Computed values

r²SCAN+rVV10 run on Ti2SnO6 (P-31m) finished: Fröhlich coupling α of the electrons = 1.86, binding of the electrons' large polaron = 158.5 meV, mass of the electrons' large polaron = 1.261 mₑ, Fröhlich coupling α of the holes = 3.13, binding of the holes' large polaron = 279.9 meV, static permittivity behind the polarons = 41.4
r²SCAN+rVV10 run on MgBi2 (Fd-3m) finished: volume = 32.2 Å³ per atom
r²SCAN run on IrCuAl2 (Cmme) finished: plasma energy in r2SCAN = 1.93 eV, resistivity at 300 K of a square wire 8 nm wide in r2SCAN = 72.7 μΩ cm, phonon-limited resistivity at 77 K by Ziman's formula in r2SCAN = 3.38 μΩ cm, Drude lifetime of the electrons at 300 K in r2SCAN = 52.4 fs, rise of the phonon-limited resistivity with temperature at 300 K = 0.386 % per K, ratio of the highest to the lowest resistivity by direction in r2SCAN = 1.52
HSE06, on the structure from r²SCAN+U, of the electrons alone, at long wavelengths run on ZnCoSi2O6 (C2/c) finished: birefringence = 0.048, refractive index = 1.736
r²SCAN run on La8Ge5S (I-4) finished: formation energy = -1.13 eV per atom
r²SCAN run on cubic spinel ZnGa2O4 finished: net magnetic moment = 0.00 μB per atom
r²SCAN, at 300 K with vibrations run on Sc2CuGa8 (P4/mmm) finished: volume at 300 K with vibrations by r2SCAN = 17.03 Å³ per atom
r²SCAN run on AgMg2GaS4 (Pmn21), temperature: 300 finished: lattice thermal conductivity along c at 300 K by the Boltzmann equation in r2SCAN = 2.80 W/(m K)
r²SCAN run on double perovskite Ba2MgWO6 (100) (Fm-3m) finished: surface energy = 1.30 J/m²
TASK run on InGa2AlO6 (Pna2_1) finished: calculated excess of the least direct gap over the band gap in TASK = 0.00 eV
r²SCAN run on Fe3Rh (P4/mmm) finished: formation energy = -0.17 eV per atom
r²SCAN+rVV10 run on Pt3Se4 (R-3m) finished: free path beyond which half of the heat is carried at 300 K by the Boltzmann equation in r2SCAN = 69.4 nm, share of the heat-carrying phonons' scattering that is by four-phonon collisions at 300 K by the Boltzmann equation in r2SCAN = 5.0 %
PBE0 run on Na2AlSn(PO4)3 (Cc) finished: net magnetic moment = 0.00 μB per atom
r²SCAN run on Sr2CaSi2N2 (P2_1/m) finished: plasma energy in r2SCAN = 2.32 eV, resistivity at 300 K of a square wire 8 nm wide in r2SCAN = 16.7 μΩ cm, phonon-limited resistivity at 77 K by Ziman's formula in r2SCAN = 3.67 μΩ cm, Drude lifetime of the electrons at 300 K in r2SCAN = 28.0 fs, rise of the phonon-limited resistivity with temperature at 300 K in r2SCAN = 0.414 % per K, ratio of the highest to the lowest resistivity by direction = 85.82
the Bethe-Salpeter equation for an X-ray absorption spectrum (on r²SCAN's bands) run on Ag2VO2(PO4) (C2/m) (remark: at one of O's 5 sites) finished: cross-section at the first peak of the O K edge by the Bethe-Salpeter equation = 0.59 Mb
r²SCAN, for the best-conducting or the mean polarisation run on 3R-TaS2 finished: photon energy at which transitions between bands give an ε2 of 1 for the best-conducting or the mean polarisation = 1.93 eV, energy of the lowest plasmon for the best-conducting or the mean polarisation = 1.17 eV